Simulation summary

Calculations on Va$_\text{Hf}^{0}$ in AlHf$_2$ [No. 140] (hafnium chemical potential at its upper limit) with DFT-r2SCAN (remark: ends as Al on Hf's site beside a vacancy of Al) yield a formation enthalpy of 2.53 eV.

With DFT-r2SCAN, we obtain for a neutral Pt vacancy in MoPt [Pmma] (Pt-rich) (remark: ends as Mo on Pt's site, 4.8 Å from a vacancy of Mo) a formation enthalpy of 2.78 eV.

Calculations on Va$_\text{Si}^{0}$ in BeCu$_2$S$_4$Si [No. 121] (silicon chemical potential at its upper limit) with DFT-r2SCAN (remark: ends as Be on Si's site beside a vacancy of Be) yield a formation enthalpy of 2.74 eV.

Calculations on a neutral Ge vacancy in Cu2FeGeS4 [I-42m] (Ge-rich) with DFT-r2SCAN (remark: ends as Fe on Ge's site beside a vacancy of Fe) yield a formation enthalpy of 1.56 eV.

With DFT-r2SCAN, we obtain for Va$_\text{La}^{0}$ in BiLaO$_4$ [No. 15] (lanthanum chemical potential at its upper limit) (remark: ends as another defect, in which one Bi atom has moved into the empty site) a formation enthalpy of 12.58 eV.

Calculations on Va$_\text{In}^{0}$ in BiInO$_2$ [No. 194] (indium chemical potential at its upper limit) with DFT-r2SCAN (remark: ends as Bi on In's site beside a vacancy of Bi) yield a formation enthalpy of 2.33 eV.

With DFT-r2SCAN, we obtain for Va$_\text{In}^{0}$ in CuAu-ordered GaInP$_2$ [No. 115] (indium chemical potential at its upper limit) (remark: ends as P on In's site beside a vacancy of P) a formation enthalpy of 3.96 eV.

Calculations on Va$_\text{Zr}^{0}$ in MoSiZr [No. 62] (zirconium chemical potential at its upper limit) with DFT-r2SCAN (remark: ends as Mo on Zr's site, 3.4 Å from a vacancy of Mo) yield a formation enthalpy of 3.98 eV.

With DFT-r2SCAN, we obtain for Va$_\text{Ba}^{0}$ in BaMgO$_8$Si$_2$Sr$_2$ [No. 164] (barium chemical potential at its upper limit) (remark: ends as Sr on Ba's site beside a vacancy of Sr) a formation enthalpy of 9.89 eV.

With DFT-r2SCAN, we obtain for Va$_\text{Ag}^{0}$ in Ag$_3$Pt [No. 221] (silver chemical potential at its upper limit) (remark: ends as Pt on Ag's site, 5.0 Å from a vacancy of Pt) a formation enthalpy of 0.94 eV.

With DFT-r2SCAN, we obtain for a neutral In vacancy in AgCuIn2S4 [I-4] (site 2b at 0 0 0.5, In-rich) (remark: ends as Cu on In's site beside a vacancy of Cu) a formation enthalpy of 2.76 eV.

Calculations on Va$_\text{Nb}^{0}$ in CrNb$_4$S$_8$ [No. 194] (Wyck. 2b, frac. coords. 0 0 0.25, Nb-rich environment) with DFT-r2SCAN (remark: ends as Cr on Nb's site beside a vacancy of Cr) yield a formation enthalpy of 4.19 eV.

Calculations on a neutral Sb vacancy in Ru9Zn7Sb8 [Fm-3m] (site 8c at 0.25 0.25 0.25, Sb-rich) with DFT-r2SCAN (remark: ends as Ru on Sb's site, 4.9 Å from a vacancy of Ru) yield a formation enthalpy of 1.96 eV.

With DFT-r2SCAN, we obtain for Va$_\text{Sn}^{0}$ in Cu$_4$MgSn [No. 216] (tin chemical potential at its upper limit) (remark: ends as Mg on Sn's site beside a vacancy of Mg) a formation enthalpy of 1.93 eV.

Calculations on Va$_\text{In}^{0}$ in Cu$_3$InO$_6$ [No. 65] (indium chemical potential at its upper limit) with DFT-r2SCAN (remark: ends as another defect, in which one Cu atom has moved into the empty site) yield a formation enthalpy of 5.88 eV.

Calculations on Va$_\text{Y}^{0}$ in Al$_2$Pt$_5$Y [No. 139] (yttrium chemical potential at its upper limit) with DFT-r2SCAN (remark: ends as Al on Y's site beside a vacancy of Al) yield a formation enthalpy of 4.46 eV.

With DFT-r2SCAN, we obtain for a neutral Si vacancy in SrTiSi2O7 [Cmcm] (Si-rich) a formation enthalpy of 12.52 eV.

With DFT-r2SCAN, we obtain for a neutral Si vacancy in Fe5SiB2 [I4/mcm] (Si-rich) (remark: ends as B on Si's site beside a vacancy of B) a formation enthalpy of 1.58 eV.

Calculations on Va$_\text{Sc}^{0}$ in ScSe$_3$Si [No. 148] (scandium chemical potential at its upper limit) with r²SCAN+rVV10 (remark: ends as another defect, in which one Si atom has moved into the empty site) yield a formation enthalpy of 6.90 eV.

With DFT-r2SCAN, we obtain for Va$_\text{Si}^{0}$ in wurtzite-stannite Cu$_2$MgS$_4$Si (silicon chemical potential at its upper limit) (remark: ends as Cu on Si's site beside a vacancy of Cu) a formation enthalpy of 3.67 eV.

With DFT-r2SCAN, we obtain for Va$_\text{Hf}^{0}$ in C$_3$Hf$_2$Ti$_2$ [No. 12] (hafnium chemical potential at its upper limit) (remark: ends as Ti on Hf's site beside a vacancy of Ti) a formation enthalpy of 6.02 eV.

Calculations on Va$_\text{In}^{0}$ in InPd$_5$Se [No. 123] (indium chemical potential at its upper limit) with DFT-r2SCAN (remark: ends as Pd on In's site, 4.9 Å from a vacancy of Pd) yield a formation enthalpy of 2.63 eV.

Calculations on a neutral Bi vacancy in La3Cu3Bi4 [I-43d] (Bi-rich) with r²SCAN+rVV10 (remark: ends as Cu on Bi's site beside a vacancy of Cu) yield a formation enthalpy of 2.40 eV.

Calculations on Va$_\text{Tm}^{0}$ in Cu$_3$KSe$_5$Tm$_2$ [No. 63] (thulium chemical potential at its upper limit) with DFT-r2SCAN (remark: ends as another defect, in which one Cu atom has left its own site and ends 1.6 Å from the empty one) yield a formation enthalpy of 5.71 eV.

Calculations on Va$_\text{Ge}^{0}$ in Fe$_6$Ge$_6$Nb [No. 191] (under Ge-rich growth conditions, lattice site 2d (1/3, 2/3, 0.5)) with DFT-r2SCAN yield a formation enthalpy of 0.98 eV.

Calculations on Va$_\text{In}^{0}$ in AlInO$_4$Zn [No. 63] (indium chemical potential at its upper limit) with DFT-r2SCAN (remark: ends as another defect, in which one Al atom has moved into the empty site) yield a formation enthalpy of 7.86 eV.

With DFT-r2SCAN, we obtain for a neutral O vacancy in BaTiV2O8 [P-3m1] (site 2d at 1/3 2/3 0.03, O-rich) a formation enthalpy of 4.63 eV.

With DFT-r2SCAN, we obtain for Va$_\text{Ti}^{0}$ in FeS$_8$Ti$_4$ [No. 12] (4i site at (0.26, 0, 0.01), Ti-rich conditions) (remark: ends as Fe on Ti's site beside a vacancy of Fe) a formation enthalpy of 3.83 eV.

Calculations on Va$_\text{Si}^{0}$ in monoclinic Cu$_2$S$_3$Si (silicon chemical potential at its upper limit) with DFT-r2SCAN (remark: ends as Cu on Si's site beside a vacancy of Cu) yield a formation enthalpy of 1.99 eV.

Calculations on Va$_\text{Ho}^{0}$ in rock-salt HoTe [No. 225] (holmium chemical potential at its upper limit) with r²SCAN+rVV10 yield a formation enthalpy of 0.01 eV.

Calculations on Va$_\text{Zr}^{0}$ in RuSbZr [No. 216] (zirconium chemical potential at its upper limit) with DFT-r2SCAN yield a formation enthalpy of 2.27 eV.

With DFT-r2SCAN, we obtain for Va$_\text{La}^{0}$ in LaScSi [No. 139] (lanthanum chemical potential at its upper limit) (remark: ends as Sc on La's site beside a vacancy of Sc) a formation enthalpy of 2.32 eV.